Computed values

formula	symmetry	case	functional	calculated HOMO-LUMO gap [eV]	net magnetic moment of the simulation cell (spin only) [Bohr magnetons]	maximum local spin moment [Bohr magnetons]
MgO₂ (magnesium peroxide)	#205	Cl_O, 12.5% Cl doping	HSE06@PBE	2.698	1	0.361